Computed values

- α-Al2O3 in R-3c, C on Al's site next to Mg on Al's site, charge +1, spin 1/2, about C1 symmetry, nucleus: O with 2 Al at 1.82 to 1.91 Å and 1 Mg at 1.96 Å, with the most spin: r2SCAN on HSE06 geometries eQV_zz/h at the ¹⁷O nucleus -12.7 MHz, integrated spin magnetization in the atom's Voronoi volume 0.739 electrons
- dissociation of adsorbed WOCl4 into adsorbed WOCl3 and Cl on O-covered, Si-terminated tetragonal WSi2(112) (12.1 O nm⁻²), surface cell area 1.24 nm²: RPBE//rev-vdW-DF2 (remark: the surface itself rearranges; the layer rearranges into a higher form than its reference, and a lower one may exist; an adsorbed state may be short-lived; the barrier may be far too high, as the path may not begin at the reactant's lowest pose; may include a further rebuilding of the surface; a lower path, on which other bonds change too, may exist) Ea of the reverse step, with the products adsorbed apart as the reference 0.94 eV
- La2O3(0001) (hexagonal, hydroxylated, 10.0 OH/nm²), surface O atom (bonded to 3 La, and to In of the adsorbate; 0.8 Å below the adsorbate-free surface's top heavy atom) beside the adsorbed product of the step O-H* + InMe3 → O-InMe2* + CH4, θ = 0.83 nm⁻²: r2SCAN on r2SCAN+rVV10 geometries (remark: one of several forms of this termination; the surface is metastable, as it has a lower form; the product may have lower forms) Bader effective charge of oxygen in the ground state -1.34 e
- amorphous In-Ga-Zn-O (In:Ga:Zn = 1:4:1), O atom (bonded to 3 Ga and 1 Zn; 3.13 Å from the defect) at an O vacancy (charge 0; the missing O was bonded to 1 In, 2 Ga and 1 Zn; nearest metals Ga at 1.5 Å, Zn at 1.7 Å, Ga at 2.3 Å, In at 2.3 Å and Ga at 3.5 Å): LAK on r2SCAN geometries (remark: such values missed their lab check; a learned potential made the glass; the sign means little, as η is near 1) C_Q (e²qQ/h) of ¹⁷O 2.98 MHz
- isolated Pd atom adsorbed at the B-type ledge of Hf(0001) (triangular microfacet geometry): transition-state theory on RPBE with PBEsol's prefactor (remark: the same calculation in r2SCAN+rVV10 missed its lab check on barriers) on-terrace surface-diffusion hopping rate per path at 25 °C 2.4e+08 s⁻¹, on-terrace surface-diffusion hopping rate per path at 100 °C 1.5e+09 s⁻¹, on-terrace surface-diffusion hopping rate per path at 250 °C 1.2e+10 s⁻¹, on-terrace surface-diffusion hopping rate per path at 400 °C 3.9e+10 s⁻¹
- amorphous In-Ga-Zn oxide (In:Ga:Zn = 3:1:2), O atom (bonded to 1 In, 1 Ga and 1 Zn; 2.91 Å from the defect) at an O vacancy holding one H (charge -1; as H on metal; the missing O was bonded to 1 In and 3 Zn; nearest metals Zn at 1.7 Å, Zn at 1.9 Å, In at 2.0 Å, Zn at 2.1 Å and Zn at 3.3 Å): LAK on r2SCAN geometries (remark: such values missed their lab check; a learned potential made the glass; it may ionize in a larger cell; metals trap two of the electrons, and in HSE06 such forms are almost never as stable as charge +1) C_Q (e²qQ/h) of ¹⁷O 5.46 MHz
- gaseous MoCl5(SH), name: pentachloro(sulfanyl)molybdenum: G0W0@ωB97X-D3(BJ)//ωB97X-D3(BJ) (remark: not checked against measurements) binding energy of occupied level 7 counted down from the HOMO, degenerate levels counted once 13.1 eV, binding energy of occupied level 8 counted down from the HOMO, degenerate levels counted once 14.1 eV, binding energy of occupied level 9 counted down from the HOMO, degenerate levels counted once 14.3 eV, binding energy of occupied level 10 counted down from the HOMO, degenerate levels counted once 14.6 eV, binding energy of occupied level 11 counted down from the HOMO, degenerate levels counted once 14.9 eV, binding energy of occupied level 12 counted down from the HOMO, degenerate levels counted once 15.7 eV
- HF-assisted hydrolysis of the Si–O bond in the SiO2 cluster model SiF3-OSiH3 in aqueous solution, 3 additional explicit water molecules, 1 M etchant, associative mechanism: r2SCAN-D4/SMD//B3LYP-D4 (remark: this method missed its lab check; another of the molecules may react from a side branch more easily) Gibbs energy of activation at 25 °C taken as the largest increase from the reactants or any preceding minimum 35.7 kJ/mol, base-10 logarithm of the per-bond Eyring rate in s⁻¹ at 25 °C and an etchant concentration of 1 mol L⁻¹ 6.5
- polar orthorhombic (Pca21) HfO2 with Sc on 9.38% of the cation sites and V on 9.38% of the cation sites, stress-free, one quasi-random Hf26Sc3V3O64 cell, lowest unconstrained path found for polarization reversal in 32 formula units: r2SCAN+rVV10 transition-state cell volume normalised by the number of cation sites 33.15 Å3, calculated band gap (at the transition state) 2.52 eV
- aqueous cleavage of the Ge-F bond of Ge(OH)3-F by F⁻, 3 additional explicit water molecules, 1 M etchant, associative mechanism: r2SCAN-D4/SMD//B3LYP-D4 (remark: this method missed its lab check) relative Gibbs energy of the pre-reactive complex (25 °C, separated reactants as zero) -3.1 kJ/mol, Gibbs free energy of the first transition state (Ge-F bond formation) relative to the separated reactants at 25 °C 10.6 kJ/mol, ΔG(separated reactants → intermediate adduct) at 25 °C -25.1 kJ/mol, Gibbs energy of the Ge–F cleavage transition state (TS2) at 25 °C measured from the reactants at infinite separation 5.9 kJ/mol, free energy of the product complex with respect to the isolated reactants at 25 °C -2.1 kJ/mol
- CaF2 in Fm-3m, O on F's site next to Y on Ca's site, charge 0, C3v symmetry: RPBE at r2SCAN's lattice d(O–Y) at the defect 2.096 angstrom
- beta-silicon carbide, pair made of a silicon vacancy defect and a substitutional sulfur impurity at the silicon site (Vac_Si–S_Si), most stable configuration on the diffusion path: r2SCAN (remark: not checked against measurements) defect relaxation volume for q = 0 -1.9 Å3
- amorphous gallium zinc oxide with an atomic Ga:Zn ratio of 1:2, O atom (bonded to 1 Ga and 3 Zn; to 1 Ga and 2 Zn without the defect; 3.88 Å from the defect) at interstitial H (charge +1; as a hydroxyl; nearest metals Zn at 2.3 Å, Zn at 2.5 Å, Ga at 2.6 Å, Zn at 2.8 Å and Zn at 2.9 Å): LAK on r2SCAN geometries (remark: such values missed their lab check; a learned potential made the glass) C_Q (e²qQ/h) of ¹⁷O -2.45 MHz
- ferroelectric LN in R3c, substitutional erbium impurity at the niobium site (Er_Nb), μi = μi(pure element) for every species: rev-vdW-DF2 with HSE06 band edges (remark: the guest's 4f shell is frozen; not checked against measurements) formation energy (EF = Eg/2) 1.17 eV, thermodynamically stable charge state at EF = E_VBM + Eg/2 -2 e
- orthorhombic Hf0.5Zr0.5O2(100) film on an amorphous SiO2 substrate, O atom (bonded to 1 H at 0.96 Å, 2 Hf at 2.21 to 2.37 Å and 1 Zr at 2.29 Å; bonded to the added H; 4.5 Å into the orthorhombic Hf0.5Zr0.5O2 from the interface) at interstitial H (charge +1; 3.9 Å into the orthorhombic Hf0.5Zr0.5O2 from the interface) in a stack: r2SCAN ΔSCF on HSE06 geometries (remark: atoms' shifts narrowly missed their lab check; one small model of the interface; the alloy is an ordered stand-in) O 1s binding energy shift with respect to the same atom without the defect 2.59 eV
- reaction Ti(C6H6)2* → Ti(cyclo[CCHCHCHCHCH])(C6H6)* + H* on Si-terminated C54-TiSi2(111) precovered with 7.7 CH3 per nm², surface cell area 1.82 nm²: rev-vdW-DF2 (remark: this method missed its lab check on clean surfaces' barriers; the surface itself rearranges; the layer rearranges into a higher form than its reference, and a lower one may exist; the barrier may be too low, as DFT didn't follow the whole path; it binds differently on the clean surface) change in apparent activation energy relative to the clean surface, both measured from the gas phase 2.26 eV
- uncovered (10-10) surface of hexagonal wurtzite-type ZnO, ordered monolayer of the carboxylic acid C13H23F3O2 (R-COOH → RCOO* + H*, R = 12,12,12-trifluorododecyl, H* on a surface anion), grafting density 2.98 molecules/nm², 1 per simulation cell: r2SCAN+rVV10 on rev-vdW-DF2 geometries (remark: this kind of calculation missed its lab check; such changes were mostly too negative) ΔΦ (vacuum level shift, no band bending) -0.11 eV
- gaseous CBr2I2, name: dibromodiiodomethane: binary-encounter-Bethe (BEB) theory on G0W0 levels//ωB97X-D3(BJ) (remark: not checked against measurements) electron kinetic energy at the ionisation cross-section peak (E_peak) 58 eV
- Co 6-mer on clean Si(100) reconstructed p(2×2) with buckled dimers, lowest-energy structure found, unreacted with the surface: r2SCAN+rVV10 (remark: this method missed its lab check; an atom lies within the surface; includes a change of depth between the clusters; a larger cell may hold a lower, longer shape; rests on an intact structure that is metastable against reacting with the surface; its magnetic state differs between methods) ΔE of fission into supported clusters of size 3 and 3 2.27 eV
- amorphous indium zinc oxide with an atomic In:Zn ratio of 1:5, O atom (bonded to 1 In and 3 Zn; 3.39 Å from the defect) at interstitial H (charge -1; as H on metal; nearest metals Zn at 1.6 Å, Zn at 1.7 Å, Zn at 2.4 Å, Zn at 2.5 Å and In at 3.1 Å): r2SCAN (remark: not checked against measurements; a learned potential made the glass; usually not the lowest form at this charge; without the cell's charged background, about 0.2 eV higher per unit of positive charge; with the core hole its sign may differ) initial-state ΔBE(O 1s) vs. the O mean in the defect-free film 0.28 eV, O 1s binding energy shift without final-state effects, relative to the same atom in the absence of the defect -0.08 eV
- 4H-SiC:Ti (P63mc, [Ti] = 1.3×10²¹ cm⁻³, 2.78% of Si sites), neutral dopant in a periodic supercell, quasi-cubic site with 4 C neighbors, undoped r2SCAN lattice parameters, 3m site symmetry, without SOC: r2SCAN (remark: not checked against measurements; another form is close in energy, and other methods may prefer it) number of free carriers per dopant atom in the host bands 0.00
- reactant complex of the gas-phase abstraction Cu(acac)2 + Cl → Cu(CH3C(O)CHC(CH2)O)(acac) + HCl, triplet; acac: acetylacetonate: ωB97X-D3(BJ) d(C–H) for the bond broken by the reaction 1.10 angstrom, C-H MBO (bond broken on reaction) 0.94, separation of the chlorine and hydrogen atoms between which the reaction forms a bond 3.59 angstrom, Mayer bond order (MBO) of the Cl–H bond created during the reaction 0.00
- rutile stannic oxide, substitutional sulfur impurity at the oxygen site (S_O), charge +1, spin 1/2, about C2v symmetry, nucleus: Sn with 6 O at 2.03 to 2.07 Å, 4.84 Å from the atom with the most spin: r2SCAN on HSE06 geometries (remark: this charge is never the stable one; the isotropic part lacks core polarization) isotropic component of the tin-119 hyperfine tensor 16.2 MHz, A_dip(¹¹⁹Sn) (A∥ = A_iso + 2A_dip) 0.39 MHz
- Ta4N3 in I4/mmm, interstitial rhodium diffusion, vacancy-ordered rock-salt structure: RPBE on r2SCAN geometries (remark: not checked against measurements) migration barrier within the (001) plane 2.93 eV, upper bound on the barrier to 3D long-range migration, Em 3.91 eV, solution energy at the highest saddle point, relative to bulk Rh 7.35 eV